DFT results

compound	theory	remark	Cahill-Pohl minimum thermal conductivity at 300 K [W/(m K)]	Cahill-Pohl minimum thermal conductivity at high temperature [W/(m K)]	longitudinal speed of sound [km/s]	transverse speed of sound [km/s]
amorphous germanium-arsenic-tellurium (22 at.% Ge, 27 at.% As and 51 at.% Te)	r2SCAN+rVV10	a learned potential made the glass; its conductivities tend to be high	0.28	0.28	2.40	1.32
amorphous silicon-selenium (35 at.% Si and 65 at.% Se)	r2SCAN+rVV10	a learned potential made the glass; its conductivities tend to be high	0.28	0.29	2.40	1.34